DFT results

Calculations on orthorhombic manganese ruthenium oxide MnRuO3 (space group Pnma, orthorhombic) with r2SCAN+U yield a net magnetic moment of 0.60 μB per atom.
Calculations on tetragonal nickel protactinium oxide Ni6Pa2O11 (space group I4/mmm, tetragonal) with r2SCAN+U yield a calculated least direct gap of 2.47 eV.